DFT results

[rev-vdW-DF2 with spin-orbit coupling] a 5-layer stack of WS2 in AbA BcB CbC BcB CaC stacking, sites lettered from the bottom, anions in capitals (remark: not checked against measurements): avg. ESP at layer 2 atoms minus avg. ESP at layer 1 atoms (bottom-up numbering) = -51.9 mV, avg. ESP at layer 3 atoms minus avg. ESP at layer 2 atoms (bottom-up numbering) = -0.9 mV, avg. ESP at layer 4 atoms minus avg. ESP at layer 3 atoms (bottom-up numbering) = 0.1 mV, avg. ESP at layer 5 atoms minus avg. ESP at layer 4 atoms (bottom-up numbering) = -67.8 mV
[rev-vdW-DF2] van der Waals stack of 7 WSe2 sheets in the order AbA, BcB, CaC, AbA, BcB, CaC, AbA, registry given bottom first, anions in caps (remark: not checked against measurements): avg. ESP at layer 2 atoms minus avg. ESP at layer 1 atoms (bottom-up numbering) = -43.0 mV, avg. ESP at layer 3 atoms minus avg. ESP at layer 2 atoms (bottom-up numbering) = -53.7 mV, avg. ESP at layer 4 atoms minus avg. ESP at layer 3 atoms (bottom-up numbering) = -54.0 mV, avg. ESP at layer 5 atoms minus avg. ESP at layer 4 atoms (bottom-up numbering) = -54.0 mV, avg. ESP at layer 6 atoms minus avg. ESP at layer 5 atoms (bottom-up numbering) = -54.1 mV, avg. ESP at layer 7 atoms minus avg. ESP at layer 6 atoms (bottom-up numbering) = -62.6 mV
[r²SCAN+rVV10] a 5-layer stack of BN in Ab Ca Bc Cb Bc stacking, sites lettered from the bottom, anions in capitals (remark: not checked against measurements): avg. ESP at layer 2 atoms minus avg. ESP at layer 1 atoms (bottom-up numbering) = -93.9 mV, interlayer electron transfer from layer 1 up to layer 2 = 2.94 ×10¹² cm⁻², avg. ESP at layer 3 atoms minus avg. ESP at layer 2 atoms (bottom-up numbering) = -119.3 mV, interlayer electron transfer from layer 2 up to layer 3 = 3.22 ×10¹² cm⁻², avg. ESP at layer 4 atoms minus avg. ESP at layer 3 atoms (bottom-up numbering) = -2.7 mV, interlayer electron transfer from layer 3 up to layer 4 = -0.01 ×10¹² cm⁻²
[rev-vdW-DF2 with spin-orbit coupling] 4-layer stack of InSe in AbbA BccB CaaC BccB stacking, registry given bottom first, anions in caps (remark: not checked against measurements): avg. ESP at layer 2 atoms minus avg. ESP at layer 1 atoms (bottom-up numbering) = 11.2 mV, avg. ESP at layer 3 atoms minus avg. ESP at layer 2 atoms (bottom-up numbering) = -9.5 mV, avg. ESP at layer 4 atoms minus avg. ESP at layer 3 atoms (bottom-up numbering) = -8.6 mV
[r²SCAN+rVV10] 5-layer stack of H-MoTe2 in AbA BcB AbA BcB AbA stacking, registry given bottom first, anions in caps (remark: not checked against measurements): avg. ESP at layer 2 atoms minus avg. ESP at layer 1 atoms (bottom-up numbering) = -41.8 mV, interlayer electron transfer from layer 1 up to layer 2 = 1.43 ×10¹² cm⁻², avg. ESP at layer 3 atoms minus avg. ESP at layer 2 atoms (bottom-up numbering) = 48.1 mV, interlayer electron transfer from layer 2 up to layer 3 = -1.59 ×10¹² cm⁻², avg. ESP at layer 4 atoms minus avg. ESP at layer 3 atoms (bottom-up numbering) = -48.1 mV, interlayer electron transfer from layer 3 up to layer 4 = 1.59 ×10¹² cm⁻²
[r²SCAN+rVV10] 5-layer stack of MoS2 in AbA CaC AbA BaB AbA stacking, registry given bottom first, anions in caps (remark: not checked against measurements): avg. ESP at layer 2 atoms minus avg. ESP at layer 1 atoms (bottom-up numbering) = 62.1 mV, interlayer electron transfer from layer 1 up to layer 2 = -1.82 ×10¹² cm⁻², avg. ESP at layer 3 atoms minus avg. ESP at layer 2 atoms (bottom-up numbering) = -55.8 mV, interlayer electron transfer from layer 2 up to layer 3 = 1.80 ×10¹² cm⁻², avg. ESP at layer 4 atoms minus avg. ESP at layer 3 atoms (bottom-up numbering) = -1.4 mV, interlayer electron transfer from layer 3 up to layer 4 = -0.02 ×10¹² cm⁻²
[HSE06 on r²SCAN+rVV10 geometries] a 4-layer stack of MoSe2 in AbA CaC AbA BcB stacking, sites lettered from the bottom, anions in capitals (remark: not checked against measurements): avg. ESP at layer 2 atoms minus avg. ESP at layer 1 atoms (bottom-up numbering) = 52.7 mV, avg. ESP at layer 3 atoms minus avg. ESP at layer 2 atoms (bottom-up numbering) = -46.6 mV, avg. ESP at layer 4 atoms minus avg. ESP at layer 3 atoms (bottom-up numbering) = -54.1 mV